Simulation summary

Within PBE, Ge₃N₄ (P31c) is found to have a D_calc of 5.072 g/cm^3, an average nearest-neighbour interatomic distance of 1.852 angstrom, a cell parameter a of 8.304 angstrom, a length of lattice vector c of 6.006 angstrom and an average distance from the Ge site to its 4 nearest neighbors of 1.859 angstrom. Measurements on it find a density of 5.25 g/cm³ (α) and a = 8.202, c = 5.941 Å (α).
Within PBE, 2H-AlAuO₂ (P6₃/mmc) is found to have a D_calc of 9.238 g/cm^3, an average nearest-neighbour interatomic distance of 1.991 angstrom, a cell parameter a of 2.933 angstrom, a length of lattice vector c of 12.35 angstrom and an average distance from the Au site to its 2 nearest neighbors of 2.136 angstrom.
Within PBE, CsLiNb₂O₆ (R3) is found to have a D_calc of 3.958 g/cm^3, an average nearest-neighbour interatomic distance of 2.021 angstrom, a cell parameter a of 5.372 angstrom, a length of lattice vector c of 21.23 angstrom and an average distance from the Cs site to its 6 nearest neighbors of 3.110 angstrom.
HgPdSi₂ (Cmcm) was studied in PBE, where its D_calc equals 8.410 g/cm^3, its average nearest-neighbour interatomic distance equals 2.568 angstrom, its cell parameter a equals 4.004 angstrom, its cell length b equals 19.36 angstrom, its length of lattice vector c equals 3.700 angstrom and its average distance from the Hg site to its 10 nearest neighbors equals 3.065 angstrom.
Within PBEsol, InGa2YN4 (P3m1) is found to have a D_calc of 5.936 g/cm^3, an average nearest-neighbour interatomic distance of 2.031 angstrom, a cell parameter a of 3.410 angstrom, a length of lattice vector c of 11.09 angstrom and an average distance from the Y site to its 4 nearest neighbors of 2.191 angstrom.
Within PBE, MoN (P63mc) (at 10 GPa, started as wurtzite) is found to have a D_calc of 7.971 g/cm^3, an average nearest-neighbour interatomic distance of 1.965 angstrom and a shortest Mo nearest-neighbor distance of 1.965 angstrom. In experiments on MoN (hexagonal) at ambient pressure, the density is 9.2 g/cm³ (298 K).
Within PBEsol, InO₆Pb₂Re (Fm3̄m) is found to have a D_calc of 10.01 g/cm^3, an average nearest-neighbour interatomic distance of 2.152 angstrom, a cell parameter a of 8.136 angstrom and an average distance from the In site to its 6 nearest neighbors of 2.119 angstrom.
In3B5N8 (P3m1) was studied in r2SCAN+D3(BJ), where its D_calc equals 4.666 g/cm^3, its average nearest-neighbour interatomic distance equals 1.798 angstrom, its cell parameter a equals 2.642 angstrom, its length of lattice vector c equals 30.05 angstrom and its average In-site bond length (first coordination sphere) equals 2.268 angstrom.
Co₇Ge₆Zr₄ (Im3̄m) (-1.6% biaxial strain in the (001) plane) was studied in PBEsol, where its D_calc equals 8.721 g/cm^3, its average nearest-neighbour interatomic distance equals 2.461 angstrom, its minimum first-shell distance around Co equals 2.372 angstrom, its longest Co bond length in the first coordination shell equals 2.517 angstrom and its out-of-plane strain normal to (001) equals 1.315 %.
CdP₄ (P4₁2₁2) was studied in r2SCAN, where its D_calc equals 3.805 g/cm^3, its average nearest-neighbour interatomic distance equals 2.279 angstrom, its cell parameter a equals 5.216 angstrom, its length of lattice vector c equals 15.16 angstrom and its average distance from the Cd site to its 6 nearest neighbors equals 2.783 angstrom. In the lab, CdP4 (monoclinic, P21/c) shows a density of 3.9 g/cm³.
Within r2SCAN, NbO₈Sc₂Ta (P2) is found to have a D_calc of 5.812 g/cm^3, an average nearest-neighbour interatomic distance of 1.951 angstrom, a cell parameter a of 4.821 angstrom, a cell length b of 5.699 angstrom, a length of lattice vector c of 5.114 angstrom and a cell angle beta (conventional cell) of 91.28 deg.
Within PBE+D3(BJ), O1-NiO₂ is found to have a D_calc of 4.957 g/cm^3, an average nearest-neighbour interatomic distance of 1.878 angstrom, a cell parameter a of 2.814 angstrom and a shortest Ni nearest-neighbor distance of 1.878 angstrom.